Q: What does transition-state theory on optB88-vdW//r2SCAN+rVV10 give for the reaction Hf(MeCp)2Me2 → C14H19Hf* + H* (by C-H scission; Hf(MeCp)2Me2 = dimethylbis(methylcyclopentadienyl)hafnium) at a full inhibitor layer of aniline (bound by aniline → C6H6N* + ½ H2; 1.9 per nm²), less one molecule per cell, on clean Ru(0001) (1.57 nm² cell, gas at 10 Pa) (remark: not checked against measurements; with estimated vibrations)?
A: The common logarithm of the forward reaction rate coefficient (per second, from the adsorbed state) at 250 °C is 8.6, the base-10 logarithm of the reverse rate coefficient in s⁻¹ at 250 °C is 11.2 and the log10 of the reactive uptake coefficient at 250 °C is 0.0.

Task: estimate the transition-state theory on optB88-vdW//r2SCAN+rVV10 result for the reaction Ru(tmm)(CO)3 → Ru(tmm)(CO)2* + CO* (Ru(tmm)(CO)3 = tricarbonyl(trimethylenemethane)ruthenium) at a full inhibitor layer of hexanethiol (bound by HexSH → C6H13S* + ½ H2; 6.1 per nm²), less one molecule per cell, on clean Cu(111) (1.48 nm² cell, gas at 10 Pa) (remark: not checked against measurements; an unconfirmed saddle; the inhibitors move aside, over an unknown barrier; with estimated vibrations).
Answer: common logarithm of the forward reaction rate coefficient (per second, from the adsorbed state) at 250 °C -17.4

Task: estimate the transition-state theory on rev-vdW-DF2//r2SCAN+rVV10 result for the reaction [C5H14NSi]* + ZrCp(NMe2)3 → NMe2* + [C5H14NSi]Zr(C5H5)(NMe2)2* (ZrCp(NMe2)3 = (cyclopentadienyl)tris(dimethylamido)zirconium) at a full inhibitor layer of (dimethylamino)trimethylsilane (bound by SiMe3(NMe2) → SiC5H14N* + ½ H2; 2.0 per nm²) on clean W(110) (1.48 nm² cell, gas at 10 Pa) (remark: not checked against measurements; from a constrained structure, not a true saddle; with estimated vibrations).
Answer: common logarithm of the forward reaction rate coefficient (per second, from the adsorbed state) at 250 °C -21.3

Q: What does transition-state theory on optB88-vdW//r2SCAN+rVV10 give for the reaction [C6H4N3]* + Hf(NMe2)4 → NMe2* + [C6H4N3]Hf(NMe2)3* (Hf(NMe2)4 = tetrakis(dimethylamido)hafnium) at a full inhibitor layer of benzotriazole (bound by benzotriazole + OH* → C6H4N3* + H2O; 4.2 per nm²), less one molecule per cell, on non-crystalline HfO2 with 6.7 surface OH groups per square nanometer (1.19 nm² cell, gas at 10 Pa) (remark: not checked against measurements; from a constrained structure, not a true saddle; one patch of a glass that a learned potential made; the top is only an upper limit; the top may be a constrained point on the way into the layer; the top of the way in, as none of the reaction's own was located; with estimated vibrations)?
A: The common logarithm of the forward reaction rate coefficient (per second, from the adsorbed state) at 250 °C is -3.1.

Q: What does transition-state theory on ωB97M-V//r2SCAN+rVV10 give for the reaction O-H* + HfCp(NMe2)3 → O-Hf(C5H5)(NMe2)2* + HNMe2 (HfCp(NMe2)3 = (cyclopentadienyl)tris(dimethylamido)hafnium) at a full inhibitor layer of (dimethylamino)dimethyl(octyl)silane (bound by SiMe2(nOct)(NMe2) + H* → SiC10H23* + C2H7N; 2.8 per nm²) on non-crystalline SiO2 with 4.1 surface OH groups per square nanometer (1.45 nm² cell, gas at 10 Pa) (remark: not checked against measurements; from a constrained structure, not a true saddle; one patch of a glass that a learned potential made; the slab has a lower form; with estimated vibrations)?
A: The common logarithm of the forward reaction rate coefficient (per second, from the adsorbed state) at 250 °C is -33.5.

Q: What does transition-state theory on optB88-vdW//r2SCAN+rVV10 give for the reaction O-H* + Hf(MeCp)2Me2 → O-Hf(MeCp)Me2* + MeCpH (Hf(MeCp)2Me2 = dimethylbis(methylcyclopentadienyl)hafnium) on TiN(111) covered by a complete O layer continuing the N sublattice, with H on one third of the O atoms (1.62 nm² cell, gas at 10 Pa) (remark: r2SCAN+rVV10 missed its lab check on sticking probabilities; a higher saddle may lie on the way; an unconfirmed saddle; with estimated vibrations)?
A: The common logarithm of the forward reaction rate coefficient (per second, from the adsorbed state) at 250 °C is -1.0.

Q: What does transition-state theory on optB88-vdW//r2SCAN+rVV10 give for the reaction Ge-H* + Si3H8 → Ge-SiH2(SiH3)* + SiH4 on Si0.5Ge0.5(100)(2×1) at 1 ML H coverage (one H on each dimer atom) (1.22 nm² cell, gas at 10 Pa) (remark: r2SCAN+rVV10 missed its lab check on sticking probabilities; one random arrangement of the alloy; with estimated vibrations)?
A: The common logarithm of the forward reaction rate coefficient (per second, from the adsorbed state) at 250 °C is -5.4.

Q: What does transition-state theory on ωB97M-V//r2SCAN+rVV10 give for the reaction O-H* + MoO2Cl2 → O-MoO2Cl* + HCl at a full inhibitor layer of (dimethylamino)dimethyl(octyl)silane (bound by SiMe2(nOct)(NMe2) + H* → SiC10H23* + C2H7N; 2.7 per nm²), less one molecule per cell, on non-crystalline Al2O3 with 7.2 surface OH groups per square nanometer (1.11 nm² cell, gas at 10 Pa) (remark: not checked against measurements; from a constrained structure, not a true saddle; one patch of a glass that a learned potential made; the slab has a lower form; the top may be a constrained point on the way into the layer; with estimated vibrations)?
A: The common logarithm of the forward reaction rate coefficient (per second, from the adsorbed state) at 400 °C is 10.6 and the log10 of the reactive uptake coefficient at 400 °C is -2.8.

Q: What does transition-state theory on rev-vdW-DF2//r2SCAN+rVV10 give for the reaction [C5H5N]* + Ru(tmm)(CO)3 → [C5H5N]Ru(tmm)(CO)2* + CO (Ru(tmm)(CO)3 = tricarbonyl(trimethylenemethane)ruthenium) at a full inhibitor layer of pyridine (bound by pyridine → C5H4N* + H*; 2.0 per nm²), less one molecule per cell, on amorphous MoO3 with 4.1 OH per nm² (a model of molybdenum's native oxide) (1.46 nm² cell, gas at 10 Pa) (remark: not checked against measurements; a structure isn't fully relaxed; from a constrained structure, not a true saddle; one patch of a glass that a learned potential made; with estimated vibrations)?
A: The common logarithm of the forward reaction rate coefficient (per second, from the adsorbed state) at 250 °C is -10.5.